DFT results

* 2×1 dimer-reconstructed (100) face of Si0.5Ge0.5, with one H bonded to each dimer atom, once it has adsorbed 6.5 × 10¹⁴ O cm⁻², removal of one surface atom as SiH(g), 1.23 nm² cell: rev-vdW-DF2//r2SCAN+rVV10 (remark: not checked against measurements; a rebuilt layer, which a real surface needn't reach; an upper bound; one random arrangement of the alloy) removal energy (at the easiest site found, with any ligands taken from the surface) 6.06 eV
* O adsorbed on clean RuAl(110), coverage 23.9 nm⁻², removal of one surface atom as RuO4(g), 1.00 nm² cell: r2SCAN+rVV10 (remark: not checked against measurements; a rebuilt layer, which a real surface needn't reach; an upper bound; r2SCAN+rVV10's magnetism here may be an artefact) removal energy (at the easiest site found, with any ligands taken from the surface) 13.61 eV